Simulation summary

- ScMn2Pd9 [P4/mmm]: r2SCAN maximum on-site magnetic moment 4.18 μB, Js 0.00 T, absolute value of the spin polarization at EF 0.00 %, energy by which FM order is favored over the best competing order -10 meV per magnetic atom
- MAX-phase Ti₂GaN(10-12) surface: r2SCAN work function Φ 3.56 eV